Simulation summary

K4AgAuSbAs (space group Cm) by PBEsol -> mean electron mass 0.32 electron masses
AlSe (aluminum monoselenide) (space group C2/m), two-dimensional crystal, 1 monolayer by rev-vdW-DF2 -> mean electron mass 0.34 electron masses
Sn2SiGeO8 (space group Immm) by PBEsol -> mean electron mass 0.23 electron masses
GaAlS3 (space group R3c) by PBEsol -> mean electron mass 0.18 electron masses